First-principles data

crystal  symmetry  case  method  remark  result
MoRh6Si  No. 123  -  PET-OMAD-S (machine-learned potential)  -  bulk modulus B 272 GPa
Si6GeSn5  No. 156  -  PET-MAD-S 1.6 (machine-learned potential)  without LO-TO splitting  ω_max(Γ) 462 1/cm
Fr2PI3Br2  No. 8  -  PET-MAD-S 1.6 (machine-learned potential)  -  G_VRH 6.07 GPa; isotropic Young's modulus in the Voigt–Reuss–Hill (VRH) scheme 15.49 GPa; maximum zone-centre phonon frequency ω_max of the modelled cell 347.7 1/cm; mixing energy relative to Fr2PBr5 and Fr2PI5 in the I4mm structure 3.091 meV atom⁻¹; ν_VRH 0.276; speed of sound (longitudinal, polycrystalline) 2.040 km s⁻¹
B2 barium monotelluride  -  biaxially strained by -1% in the (001) plane  PET-OMAD-S (machine-learned potential)  -  energy relative to the unstrained structure 2.010 meV atom⁻¹; ⟨σ_∥⟩ (tension positive) -0.889 GPa